Simulation summary

monoclinic ScYSrTe4 in P2/m, +2.4% biaxial strain in the (001) plane, other dimensions held / DFT (r2SCAN) / lowest zone-center optical phonon frequency (negative if imaginary): 49.68 cm-1